Computed values

Q: What does HSE06 hybrid DFT give for the (110) face of intermetallic RhCoZnSn [F-43m] (t_film = 4.3 Å)?
A: The theoretical E_gap is 0.00 eV.

Task: estimate the rVV10 result for NbMoS2Se2 [Imm2].
Answer: electronic DOS in a window of about ±0.4 eV centered on the Fermi energy 0.404 states/eV per atom

Q: What does SevenNet-l3i5 (machine-learned potential) give for the (001) face of magnesium nickel arsenide (MgNi4As2) [P4_2/mnm] (t_film = 9.1 Å)?
A: The specific surface energy is 1.20 J/m2.

Task: estimate the PBEsol+DMFT result for a neutral Zr antisite on the Cr site (Zr_Cr) (11-fold site) in zirconium chromium phosphide (ZrCr6P4) [P-6m2] (33-atom supercell).
Answer: maximum dynamically screened moment of a d shell in the paramagnetic state 0.994 μB and largest unscreened (instantaneous) d-shell local moment 2.175 μB